DFT-HSE06 run on Sb8S3 (R-3m) finished: theoretical band gap = 0.00 eV